Computed values

Crystal, Symmetry, Theory, Remark, Result
tetragonal CaAu8 intermetallic, "I4/mmm, tetragonal", DFT (r2SCAN), -, Au–Au nearest-neighbor distance 2.87 Å; shortest Ca–Au distance 2.93 Å
Sm3Ti3O8Se2, P21/m, r²SCAN+U shifted to the HSE06 gap, 4f levels left out, computed blueshift of the absorption onset from the bandgap 0.55 eV; direct absorption edge (α = 10 μm⁻¹) 3.87 eV; direct-transition absorption coefficient α(589 nm) 0.14 per μm; ideal solar cell efficiency for a 0.5 μm thick absorber with direct absorption only 14.7 %